Calculated properties

Q: What does DD-RSH-CAM give for interstitial H in In2Se2S (I41md) (remark: further charges may be stable)?
A: The (+/-) defect level above the top of the valence band is 2.42 eV and the (+/-) defect level below the bottom of the conduction band is 0.67 eV.